Calculated properties

Compound	Space group	Method	Mean distance from the P site to its 3 nearest neighbours [Å]
diphosphorus trisulfide	No. 14	r2SCAN+D3(BJ)	2.136